First-principles data

| crystal | symmetry | method | result |
|---|---|---|---|
| ScZr4Ti | C2/c, No. 15 | r2SCAN | interband contribution to ε_2 at 3 eV 17; interband contribution to ε_2 at 5 eV 7.0 |
| NaCoF4 | P2_1/c, No. 14 | r²SCAN+U | antiferromagnetic transition temperature 123 K; mean-field estimate of the ordering temperature 263 K; θ_CW -270 K |
| Sr21In8Pb7 | Fm-3m, No. 225 | r2SCAN | PDOS(E_F) of strontium 4d orbitals per eV per atom of Sr 0.43; PDOS(E_F) of indium 5s orbitals per eV per atom of In 0.012; PDOS(E_F) of indium 5p orbitals per eV per atom of In 0.33; PDOS(E_F) of lead 6s orbitals per eV per atom of Pb 0.003; PDOS(E_F) of lead 6p orbitals per eV per atom of Pb 1.66 |
| Ge2P2Se6 | Pc | r²SCAN+rVV10 | average Bader charge of Ge 0.75 e; average Bader charge of P 0.42 e; average Bader charge of Se -0.39 e |
| LaBiZnFeO6 | Pc | r²SCAN+U | B_0 132 GPa |
| FrAg3S2 | P-3m1, No. 164 | r²SCAN+rVV10 | average volume of francium atoms by Bader partitioning 42.3 Å^3; average volume of silver atoms by Bader partitioning 26.3 Å^3; average volume of sulfur atoms by Bader partitioning 29.2 Å^3 |
| Sr3Sb2Te2S4 | R-3m, No. 166 | r²SCAN+rVV10 | B_0 39 GPa |
| Mo3Cr5 | Cmmm, No. 65 | r2SCAN | net magnetic moment μ 0.00 μB per atom |